DFT results

r2SCAN predicts that YPtGe [Pnma, No. 62] has an exothermicity of the N2 uptake reaction of 2.56 eV per molecule and a first-step N2 uptake by mass of 2.0 %.